Calculated properties

[PBEsol (partly with r2SCAN force constants) + T-matrix and Boltzmann transport] beta-Si3N4, P incorporated on the Si sublattice (P_Si), defect charge -1, off-center P resembling an interstitial next to a vacancy, scattering by free carriers excluded, 1e20 defects per cm³, mean over crystal directions (remark: the same calculation in r2SCAN missed its lab check on dopants that give free carriers; the defect's scattering is probably a little low; this method makes the pure crystal's conductivity far too high): excess thermal resistivity at 300 K = 4.7 m K/kW